Computed values

When the reaction SiH3SiH2* → SiH3* + SiH2* on Si-terminated hexagonal MoSi2(10-11) is calculated with optB88-vdW//rev-vdW-DF2 (remark: the same calculation in rev-vdW-DF2 missed its lab check; a bond is so stretched that an adsorbate may be little more than its pieces; further bonds break past the saddle), the transition-state energy relative to the adsorbed reactant is 0.31 eV.

When the reaction CH3C(CH2)CH3* → CH3C(CH2)CH2* + H* on Ru(10-15) is calculated with r2SCAN+rVV10//rev-vdW-DF2 (remark: the same calculation in rev-vdW-DF2 missed its lab check), the transition-state energy relative to the adsorbed reactant is 0.14 eV and the TS energy vs. gas-phase reactant is -1.96 eV.